First-principles data

At the SevenNet-l3i5 (machine-learned potential) level, Co4PbSc5 in P4/mmm shows an enthalpy of formation of -0.4 eV per atom.
According to DFT (PBEsol), Hg2MgTe5Zn2 in C222_1 has a mean atomic volume of 32 Å³/atom.